First-principles data

cyclo[C(CCH2)CHCHCHCH] adsorbed on Ni-terminated δ-Ni2Si(100) (axes b < a < c); optB88-vdW//rev-vdW-DF2 (remark: the same calculation in rev-vdW-DF2 missed its lab check on binding energies); Gibbs free energy change on adsorption (harmonic) at 200 °C and 10 Pa: -1.33 eV; Gibbs free energy change on adsorption (harmonic) at 300 °C and 10 Pa: -1.02 eV; Gibbs free energy change on adsorption (harmonic) at 400 °C and 10 Pa: -0.72 eV
NH3 on the (110) surface of tungsten; r2SCAN+rVV10//rev-vdW-DF2 (remark: the same calculation in rev-vdW-DF2 missed its lab check on binding energies); Gibbs free energy change on adsorption (harmonic) at 200 °C and 10 Pa: -0.20 eV; Gibbs free energy change on adsorption (harmonic) at 300 °C and 10 Pa: 0.02 eV; Gibbs free energy change on adsorption (harmonic) at 400 °C and 10 Pa: 0.24 eV
cyclo[CH(CH(CH3)2)CH2CH2CH(CH3)CH2CH2] adsorbed on Ru(10-15); optB88-vdW//rev-vdW-DF2 (remark: the same calculation in rev-vdW-DF2 missed its lab check on binding energies); Gibbs free energy change on adsorption (harmonic) at 200 °C and 10 Pa: -0.18 eV; Gibbs free energy change on adsorption (harmonic) at 300 °C and 10 Pa: 0.09 eV; Gibbs free energy change on adsorption (harmonic) at 400 °C and 10 Pa: 0.36 eV
adsorbed CH3CCH on Al-terminated θ-CuAl2(001); RPBE//rev-vdW-DF2 (remark: the same calculation in rev-vdW-DF2 missed its lab check on binding energies); Gibbs free energy change on adsorption (harmonic) at 200 °C and 10 Pa: -0.31 eV; Gibbs free energy change on adsorption (harmonic) at 300 °C and 10 Pa: -0.06 eV; Gibbs free energy change on adsorption (harmonic) at 400 °C and 10 Pa: 0.20 eV